Calculated properties

According to r2SCAN, KPdGe (P4/nmm, No. 129) has an enthalpy of formation of -0.38 eV atom⁻¹.
At the PBE level, HfPd₂Au (I4/mmm, No. 139) shows an enthalpy of formation of -0.74 eV atom⁻¹.
According to r2SCAN, SrCa₂Ni₉ (R-3m, No. 166) has an enthalpy of formation of -0.06 eV atom⁻¹.
At the r2SCAN level, Ba₃Al₂Si₂ (Immm, No. 71) shows an enthalpy of formation of -0.46 eV atom⁻¹.